the Fe-Ga-Sn compound Fe$_{5}$GaSn$_{2}$ (space group P4/mmm) was studied in OFR2, where its N(E) within ~0.4 eV of E$_{F}$ equals 0.930 states/eV per atom, its spin polarisation near the Fermi level equals -49.80 % and its maximum site-projected spin moment equals 2.695 Bohr magnetons. Ta4IrCd3 (space group Pmmm) was studied in N12, where its N(E) within ~0.2 eV of E$_{F}$ equals 0.592 states/eV per atom. the nickel telluride Ni$_{2}$Te (space group P6$_{3}$/mmc) was studied in PBEsol, where its bulk modulus B$_{0}$ equals 135 GPa. WAlO4 (space group Cmmm) was studied in r2SCAN, where its lattice parameter a equals 6.340 Å, its b-axis lattice constant equals 6.643 Å, its unit-cell parameter c equals 2.830 Å, its crystallographic density D$_{x}$ equals 7.656 g/cm^3 and its average nearest-neighbor distance ⟨d$_{NN}$⟩ equals 1.895 Å. When WAlO4 (C2/m) is measured, the density is 7.69 g/cm³ (single crystal). Within LAK, the chromium tin oxide CrSn$_{2}$O$_{6}$ (space group P4$_{2}$/mnm) (-2.4% uniaxial strain along [110]) is found to have a net magnetization of 0.22 μB per atom. Within MACE-MPA-0 (machine-learned potential), CaCoRuSiGe (space group P4mm) is found to have an average volume per atom of 16.9 Å^3/atom. Within HSE06, strontium peroxide (space group I4/mmm) (at 9 GPa) is found to have an electron band mass of 0.56 m_0. GST124 (space group R-3m) (+4.5% biaxial strain in the (0001) plane, other dimensions held) was studied in PBEsol, where its N(E) within ~0.2 eV of E$_{F}$ equals 0.393 states/eV per atom and its average in-plane stress (σ$_{xx}$ + σ$_{yy}$)/2 (tensile > 0) equals 4.177 GPa.